First-principles data

r²SCAN+rVV10 gives a surface Hf atom (bonded to 6 O, and to N of the adsorbate; 1.8 Å below the adsorbate-free surface's top heavy atom) beside intact adsorbed SiH3(NMe2) on hydroxylated monoclinic HfO2 (-111) facet with 2.3 terminal OH and 2.3 μ-OH groups per nm² (coverage 0.76 per nm²) a distance from Hf to its nearest bonded O neighbour of 2.07 Å, a d_max(Hf–O) of 2.29 Å and a bond length between surface Hf and adsorbate N of 2.50 Å.